Simulation summary

r²SCAN run on Hf3Zr2Ni2(201) slab [#12], spin-unpolarized finished: work function = 3.58 eV
r²SCAN run on Sc3Co2Si3(010) slab [#63] finished: work function = 3.31 eV